Calculated properties

According to WC, HgAlInS2Te2 [C2, #5] has a hole conductivity effective mass (directional harmonic mean) of 0.237 m_e.
According to DFT (r2SCAN), OsAsSe [P21/c, #14] has a hole conductivity effective mass (directional harmonic mean) of 1.222 m_e.
According to HSE06+D3, C5H9NO6S [P-1, #2] (-1.5% strain applied along the [001] axis) (remark: doubtful) has a hole conductivity effective mass (directional harmonic mean) of 8.321 m_e.
At the rev-vdW-DF2 level, C14H8O2 [P21/c, #14] (pressurized to 1.5 GPa) (remark: doubtful) shows a hole conductivity effective mass (directional harmonic mean) of 5.124 m_e.
According to SG4, Na2BaBe2F8 [R-3m, #166] (remark: doubtful) has a hole conductivity effective mass (directional harmonic mean) of 8.134 m_e.
According to DFT (LDA), Mg4HgPbSe4Te2 [Cm] (-3% biaxial strain in the (010) plane) has a hole conductivity effective mass (directional harmonic mean) of 1.310 m_e.
At the rev-vdW-DF2 level, niobium(V) oxybromide [Aem2, #39] (lattice parameters set to VOBr3 values) shows a hole conductivity effective mass (directional harmonic mean) of 2.050 m_e.
At the MGGAC level, BaPdO3 [P63mc, #186] (lattice parameters set to CaPdO3 values) (remark: doubtful) shows a hole conductivity effective mass (directional harmonic mean) of 2.050 m_e.